Computed values

formula; system; theory; remark; result
clean Ir(111); "reaction Ru(EtCp)2 → Ru(EtCp)* + EtCp* (Ru(EtCp)2 = bis(ethylcyclopentadienyl)ruthenium) at a full inhibitor layer of aniline (bound by aniline → aniline*; 1.3 per nm²), less one molecule per cell,, 1.59 nm² supercell, gas pressure 10 Pa"; transition-state theory on rev-vdW-DF2//r2SCAN+rVV10; "not checked against measurements; from a constrained structure, not a true saddle; with estimated vibrations"; "decadic logarithm of the reverse reaction rate constant, k in s⁻¹, at 250 °C 4.5; log10 of the reactive sticking coefficient at 250 °C 0.0"
2×1-reconstructed Ge(100) with both atoms of each dimer terminated by one H apiece; reaction Ge-H* + B2H6 → Ge-B2H5* + H2, 1.28 nm² supercell, gas pressure 10 Pa; transition-state theory on rev-vdW-DF2//r2SCAN+rVV10; "this method missed its lab check on sticking probabilities; a higher saddle may lie on the way; other bonds change too; the saddle may be that of another motion"; "k_B T² d ln k/dT for the reaction from the adsorbed state at 250 °C 1.22 eV; log10 of the rate constant from the adsorbed state in s⁻¹ at 250 °C -0.1; decadic logarithm of the reverse reaction rate constant, k in s⁻¹, at 250 °C -1.8; log10 of the reactive sticking coefficient at 250 °C -13.6"
Cu2O(100) model of the Cu native oxide, with 5.6 bridging OH sites per nm²; "bis(ethylcyclopentadienyl)ruthenium adsorbed on a full inhibitor layer of 3-hexyne (bound by hexyne + H* → C6H11*; 2.8 per nm²), surface cell area 1.43 nm²"; optB88-vdW//r2SCAN+rVV10; not checked against measurements; adsorption energy for molecular (undissociated) adsorption, negative if favourable -0.94 eV
bare NiAl(110); reaction Ru(dmbd)(CO)3 → Ru(dmbd)(CO)2* + CO* (Ru(dmbd)(CO)3 = tricarbonyl(2,3-dimethylbutadiene)ruthenium), 0.92 nm² cell, gas at 10 Pa; transition-state theory on r2SCAN+rVV10; "this method missed its lab check on sticking probabilities; a higher saddle may lie on the way"; decadic logarithm of the reverse reaction rate constant, k in s⁻¹, at 250 °C 4.1
amorphous HfO2 with 6.7 OH per nm²; reaction ZnEt2 → ZnEt* + Et* (ZnEt2 = diethylzinc), 1.19 nm² cell; HSE06-D3(BJ)//r2SCAN+rVV10; "r2SCAN+rVV10 missed its lab check on barriers; one patch of a glass that a learned potential made"; "energy barrier with respect to the adsorbed state 0.57 eV; transition-state energy referenced to the reactants at infinite separation -0.59 eV"
disordered RuO2 adlayer on Ru(0001) with surface OH coverage of 3.8 per nm² (model of native RuOx on Ru); "reaction C6H6N* + H2 → aniline + H* at a full inhibitor layer of aniline (bound by aniline + OH* → C6H6N* + H2O; 3.8 per nm²), surface cell area 1.57 nm²"; r2SCAN+rVV10; "its electronic state is in doubt; one patch of a glass that a learned potential made"; "d_TS(H–N) of the bond formed in the reaction 1.69 Å; transition-state distance of the cleaved H-H bond 0.85 Å; N–Ru separation at the saddle point for the bond that breaks 2.00 Å; lower bound for the imaginary normal-mode frequency of the first-order saddle point 513 cm⁻¹; zero-point correction to the TS energy referenced to the separated reactants 0.15 eV"
Mo native oxide, modeled as a-MoO3 with 4.1 OH/nm²; "H2O adsorbed on a full inhibitor layer of 3-hexyne (bound by hexyne + H* → C6H11*; 2.7 per nm²), surface cell area 1.46 nm²"; transition-state theory on optB88-vdW//r2SCAN+rVV10; "r2SCAN+rVV10 missed its lab check on layers' densities and losses; one patch of a glass that a learned potential made"; "Arrhenius activation energy E_a,des for desorption of the intact molecule, T = 250 °C 0.80 eV; log10 of the first-order rate constant for molecular desorption in s⁻¹ at 150 °C 7.1; log10 of the first-order rate constant for molecular desorption in s⁻¹ at 250 °C 8.9; log10 of the first-order rate constant for molecular desorption in s⁻¹ at 350 °C 10.1; log10 of the first-order rate constant for molecular desorption in s⁻¹ at 450 °C 11.0"
clean W(110); "reaction C2H5S* → C2H5* + S* at a full inhibitor layer of diethyl sulfide (bound by Et2S → C2H5S* + C2H5*; 2.7 per nm²), surface cell area 1.48 nm²"; transition-state theory on rev-vdW-DF2//r2SCAN+rVV10; "r2SCAN+rVV10 missed its lab check on layers' densities and losses; the products may lie far above their lowest places; with estimated vibrations"; decadic logarithm of the reverse reaction rate constant, k in s⁻¹, at 250 °C 3.0